Calculated properties

RPA@r²SCAN run on MoMn4Ti (space group F-43m) finished: formation energy from the elements = -0.13 eV per atom
DFT (PBEsol) run on MgSr2PdO5 (space group Immm) finished: formation energy from the elements = -1.74 eV per atom
RPA@PBEsol run on Fe3As (space group Pm-3m) (remark: doubtful: it includes the strain energy of another functional's geometry) finished: formation energy from the elements = -0.08 eV per atom
MACE-MPA-0 (machine-learned potential) run on Hg3PbS4 (space group P-43m) finished: formation energy from the elements = -0.16 eV per atom
hybrid DFT (HSE06) run on In2Si2O7 (space group P21/c) (remark: doubtful: it includes the strain energy of another functional's geometry) finished: formation energy from the elements = -2.40 eV per atom
hybrid DFT (HSE06) run on SiC (space group P63/mmc) (remark: doubtful: it includes the strain energy of another functional's geometry) finished: formation energy from the elements = 0.26 eV per atom; vs experiment: SiC (phase not stated): formation enthalpy -65.3 kJ/mol (298 K)
rev-vdW-DF2 run on AuAgS (space group Ima2) finished: formation energy from the elements = -0.03 eV per atom
DFT (PBEsol) run on Re4W2Ti (space group I4mm) finished: formation energy from the elements = -0.01 eV per atom
DFT (PBEsol) run on Zn2TlCsSb2 (space group P-3m1) finished: formation energy from the elements = -0.17 eV per atom
DFT (PBEsol) run on Ni2Cu2ScLa (space group P-3m1) finished: formation energy from the elements = -0.26 eV per atom
DFT (r2SCAN) run on Ga2Pd3Ni3 (space group Pmmm) finished: formation energy from the elements = -0.33 eV per atom
DFT (LDA) run on SnWS2Se2 (space group P-3m1) (remark: doubtful: it includes the strain energy of another functional's geometry) finished: formation energy from the elements = -0.36 eV per atom
PET-MAD-S 1.6 (machine-learned potential) run on LiCsGeF6 (space group P312) finished: formation energy from the elements = -2.99 eV per atom
PET-OMAD-S (machine-learned potential) run on Cu6LaAs2 (space group P4/mmm) finished: formation energy from the elements = -0.34 eV per atom
SevenNet-0 (machine-learned potential) run on Be3Cd3S2Se4 (space group P3m1) finished: formation energy from the elements = -0.61 eV per atom
hybrid DFT (HSE06) run on Cd7Gd3 (space group Cmmm) finished: formation energy from the elements = -0.26 eV per atom
DFT (LDA) run on InCu5Sn2 (space group Pmm2) (remark: doubtful: it includes the strain energy of another functional's geometry) finished: formation energy from the elements = 0.08 eV per atom
SevenNet-l3i5 (machine-learned potential) run on CuLiNaF6 (space group P-31c) finished: formation energy from the elements = -1.99 eV per atom
SevenNet-0 (machine-learned potential) run on CaLiBi (space group P63/mmc) finished: formation energy from the elements = -0.79 eV per atom
DFT (LDA) run on In3Al3P4As2 (space group P3m1) (remark: doubtful: it includes the strain energy of another functional's geometry) finished: formation energy from the elements = -0.34 eV per atom
DFT (LDA) run on Bi2Cu2O2SSe (space group P4mm) finished: formation energy from the elements = -0.82 eV per atom
BEEF-vdW run on C6H12Cl2HgN4O3 (space group P-1) (remark: doubtful: it includes the strain energy of another functional's geometry) finished: formation energy from the elements = -0.40 eV per atom
DFT (LDA) run on Zr2N2Te (space group P-3m1) (remark: doubtful: it includes the strain energy of another functional's geometry) finished: formation energy from the elements = -1.71 eV per atom
r²SCAN+rVV10 run on Pt2Rh3Fe2 (space group C2/m) (remark: not the ground state; doubtful: it includes the strain energy of another functional's geometry) finished: formation energy from the elements = -0.17 eV per atom
MACE-MPA-0 (machine-learned potential) run on BiLa2 (space group I4/mmm) finished: formation energy from the elements = -0.76 eV per atom
DFT (PBEsol) run on Cu2YSi (space group Cmcm) finished: formation energy from the elements = -0.49 eV per atom
DFT (PBEsol) run on ZnNi6Hf (space group P-6m2) finished: formation energy from the elements = -0.27 eV per atom
hybrid DFT (HSE06) run on MgLi2SiTe4 (space group I-4) finished: formation energy from the elements = -0.75 eV per atom
DFT (r2SCAN) run on Al3ZnNiPtZr3 (space group P-6) finished: formation energy from the elements = -0.80 eV per atom
r²SCAN+rVV10 run on PbHgS2 (space group P-4m2) finished: formation energy from the elements = -0.29 eV per atom
BEEF-vdW run on TiCu5 (space group F-43m) finished: formation energy from the elements = 0.01 eV per atom
rMS-RPBEl run on TiSrH4 (space group R-3m) finished: formation energy from the elements = -0.23 eV per atom